crystal	symmetry	system	functional	result
MgCdPd$_3$Si	R3m	uniaxial [1$\bar{1}$00] strain of -0.8%	MACE-MPA-0 (machine-learned potential)	lowest zone-center optical phonon frequency (negative if imaginary) -37.41 1/cm
chalcopyrite MgGeAs$_2$	-	-	PBEsol	enthalpy of formation -0.23 eV atom⁻¹
Cd2Zn3Te5	I-4m2	-	r2SCAN	lowest zone-center optical phonon frequency (negative if imaginary) 32.40 1/cm
Na$_3$AgBr$_3$I	Cm	-	PBEsol	mean atomic volume 34.9 Å³/atom
RhCu$_2$Al$_3$	P$\bar{3}$m1	-	HSE03+SOC	calculated bandgap energy 0.00 eV
cubic perovskite CsHgF3	Pm-3m	-2.4% biaxial strain in the (111) plane	HSE06@PBE	calculated bandgap energy 2.53 eV
Ba$_4$S$_3$O	C2/m	-	PBEsol	bulk elastic modulus 47 GPa
Zn2HgAsI3	Pm	+1.6% biaxial strain in the (010) plane	HSE06	lowest zone-center optical phonon frequency (negative if imaginary) 24.74 1/cm
Ag$_4$Pt$_2$InAl	P$\bar{6}$m2	-	r2SCAN	enthalpy of formation -0.21 eV atom⁻¹
CdZnS$_2$	R3m	under +1.5% shear between [0001] and [11$\bar{2}$0]	HSE06	calculated direct band gap 2.379 eV; energy relative to the unstrained structure 0.324 meV atom⁻¹; τ$_{shear}$ 0.306 GPa
YCuGa$_5$	P4/mmm	-	r2SCAN	enthalpy of formation -0.34 eV atom⁻¹
RuPb2	I4/mcm	at 6 GPa	OFR2	near-Fermi-level density of states (DOS, window half-width ≈ 0.2 eV) 0.798 states/eV per atom